Computed values

DFT-HSE06 run on 2H-CuScO2 (P63/mmc) finished: formation energy per atom = -2.53 eV atom⁻¹
DFT-r2SCAN run on Ba4MoO4(PO4)2 (P-3m1, #164) finished: mass per unit volume = 5.03 g/cm³, signed distance to the hull of all other phases (positive above) = 49 meV/atom, E_coh = 5.85 eV atom⁻¹